DFT results

ordered CdSnAs$_{1.5}$P$_{0.5}$ (C2), (1 1 $\bar{1}$) surface
functional: r²SCAN
E$_{surf}$: 0.59 J/m2

Co8 Sn4 Y3 (P6$_{3}$mc)
functional: r²SCAN
B$_{0}$: 111 GPa

Nb2Mo (I4/mmm), (001) surface
functional: r²SCAN
work function φ: 3.77 eV

O4 Se1 Te1 (Ima2), Al$_{\mathrm{Te}}$ center
functional: the study of a defect (r2SCAN, against HSE06's band edges)
defect formation energy E$_{f}$ (E$_{F}$ at midgap, most favorable chemical potentials): 0.62 eV

cinnabar-type mercury selenide, (10$\bar{1}$2) surface
functional: r²SCAN
E$_{surf}$: 0.19 J/m2

La1 P1 Se4 (P2$_{1}$/m)
functional: rev-vdW-DF2
formation energy: -0.89 eV atom⁻¹

As4 Hg1 In4 Se1 (R3m)
functional: r2SCAN+rVV10
B$_{0}$: 58 GPa

Ga1 Gd7 Mo12 O48 (Cm)
functional: r²SCAN
ρ: 4.43 g/cm³
energy above the convex hull of competing phases: 24 meV per atom
cohesive energy of the solid: 6.05 eV atom⁻¹

MnP-type iridium monosilicide, (0 1 1) surface
functional: RPBE
*CO adsorption energy ΔE from RPBE: -1.08 eV

cubic BaTiO3 (Pm-3m)
functional: r²SCAN
ρ: 6.08 g/cm³
energy above the convex hull of competing phases: 9 meV per atom
cohesive energy of the solid: 6.45 eV atom⁻¹
measured: density 6 g/cm³ (cubic perovskite)

InGa2Te3 (C2/m)
functional: vdW-DF3-opt2
E$_{exf}$ per unit area: 16.8 meV/Å^2
ionisation energy of a free-standing layer: 5.218 eV
net magnetic moment per unit area of a freestanding monolayer: 0 μB per nm²
calculated difference between the minimum direct gap and the fundamental band gap of the freestanding monolayer: 0.00 eV
calculated band gap increase from bulk to freestanding monolayer: 0.62 eV

ordered Sb$_{2}$Te$_{1.5}$Se$_{1.5}$ (Cm)
functional: HSE06
calculated direct band gap: 0.35 eV
calculated band gap with SOC: 0.10 eV
measured: Sb2Te1.5Se1.5 (alloy): optical gap 0.09 eV (optical properties)